First-principles data

- Co6Ni3Cu (space group Amm2), (110) surface, 7.6 Å film: GGA-PBEsol workfunction 4.7 eV
- Mg4Pt2Ag (space group R-3m), (10-11) surface, 11.5 Å film: HSE workfunction 3.5 eV
- cadmium zinc selenide (CdZn<sub>2</sub>Se<sub>3</sub>), neutral V<sub>Cd</sub> defect in a sheet, supercell of 36 atoms: DFT-LDA workfunction 6.1 eV
- intermetallic TiV<sub>2</sub>Mo, (110)-cut slab, thickness of about 9 Å, with substitution of the outermost Ti by Hf: r²SCAN workfunction 4.4 eV
- cubic intermetallic CaPdBi(110) surface (space group F-43m), 11.8-Å-thick slab: MS-PBEl workfunction 3.5 eV
- tetragonal cesium platinum oxide (Cs<sub>3</sub>PtO<sub>4</sub>) (space group I4/mmm), (100) surface, 6.7-Å-thick slab: HSE workfunction 4.2 eV
- Cu2Ni3Sn2 (space group Cm), (010) surface, 9.7 Å film: HISS workfunction 4.5 eV
- trigonal intermetallic V<sub>2</sub>Ru(0001) surface (space group P-3m1), 13.3-Å-thick slab: r²SCAN workfunction 4.0 eV
- tetragonal Ti<sub>5</sub>GeSb<sub>2</sub>(101) surface (space group I4/mcm), 11.5-Å-thick slab: GGA-PBEsol workfunction 3.9 eV
- tetragonal intermetallic Sc<sub>4</sub>Zn(101) surface (space group I4/mmm), 9.6-Å-thick slab: HSE12 workfunction 3.0 eV
- trigonal molybdenum vanadium carbide (MoVC<sub>2</sub>) (space group P-3m1), (10-10) surface, 9.9-Å-thick slab: GGA-PBEsol workfunction 4.6 eV
- intermetallic CaMg<sub>2</sub>Cu<sub>4</sub>, (100)-cut slab, ~8 Å thick, indexed on the ordered crystal's axes: vdW-DF3-opt1 workfunction 4.0 eV
- HfTa2NbC4 (space group R3m), (11-20) surface, 4.8 Å film: GGA-PBEsol workfunction 4.0 eV
- NiAu4Zn3 (space group P4/mmm), (110) surface, 11.1 Å film: GGA-PBEsol workfunction 4.9 eV
- C14 Laves phase YbCd<sub>2</sub>(10-10) surface, 15.4-Å-thick slab: optPBE-vdW workfunction 3.4 eV
- ZrAu (space group P4/mmm), (101) surface, 9.8 Å film: DFT-LDA workfunction 4.1 eV
- intermetallic FeCo<sub>4</sub>Pt, (10-10)-cut slab, thickness of about 10 Å, with substitution of the outermost Co by Pd: r²SCAN workfunction 4.4 eV
- cubic intermetallic InNiBi(110) surface (space group F-43m), 9.0-Å-thick slab: r²SCAN workfunction 4.3 eV
- hexagonal intermetallic Ti<sub>3</sub>Ru<sub>2</sub>Sn<sub>3</sub>(10-10) surface (space group P-62m), 18.8-Å-thick slab: GGA-PBEsol workfunction 4.2 eV
- potassium zirconium telluride (KZrTe<sub>2</sub>), (11-20)-cut slab, ~8 Å thick, indexed on the ordered crystal's axes: HSE workfunction 3.4 eV
- Ta5Mo4Ni (space group P4/mmm), (110) surface, 9.0 Å film: HSE workfunction 4.7 eV
- SrMgCu2Ga2 (space group P-3m1), (11-20) surface, 8.5 Å film: optB88-vdW workfunction 3.9 eV
- Ag3Zn4Al4 (space group P-1), (100) surface, 9.4 Å film: r2SCAN+SOC workfunction 4.4 eV
- hexagonal intermetallic LaRhGa(10-10) surface (space group P-62m), 6.1-Å-thick slab: HSE workfunction 2.6 eV
- tetragonal intermetallic Sc<sub>5</sub>Ir<sub>4</sub>In(110) surface (space group P4/mmm), 8.8-Å-thick slab: LAK workfunction 4.0 eV
- VCoGe (space group Pnma), (100) surface, 11.9 Å film: r²SCAN workfunction 4.0 eV
- φ-AgIn2 (space group I4/mcm), (100) surface, 13.6 Å film: BEEF-vdW workfunction 4.2 eV
- tantalum niobium carbide (Ta<sub>4</sub>NbC<sub>5</sub>), (001)-cut slab, thickness: approx. 9 Å: GGA-PBEsol workfunction 3.6 eV
- tetragonal strontium palladium silver arsenide (SrPdAgAs<sub>2</sub>) (space group P4/nmm), (100) surface, 4.4-Å-thick slab: r2SCAN+D3(BJ)-ATM workfunction 3.8 eV
- Ti3CoS6 (space group R-3), (11-20) surface, 5.7 Å film: DFT-LDA workfunction 5.3 eV
- Pt<sub>4</sub>S<sub>3</sub>Se<sub>5</sub>, Bi<sub>Pt</sub> defect (site 4 of 4) in a sheet, 12.5% Bi-doped: r²SCAN (remark: doubtful) workfunction 5.0 eV
- Rh8Al (space group I4/mmm), (110) surface, 11.3 Å film: r²SCAN workfunction 4.9 eV